Calculated properties

## SnPtS2 (Pc)
r2SCAN+rVV10 results
total magnetic moment per atom: 0.0 μB/atom

## BiPbAlGaMgLi (P-1)
DFT (r2SCAN) results
total magnetic moment per atom: 0.0 μB/atom

## Al5B3C6 (Cm)
DFT (r2SCAN) results
total magnetic moment per atom: 0.0 μB/atom

## TaThNaO5 (P4/nmm)
r2SCANh results
total magnetic moment per atom: 0.0 μB/atom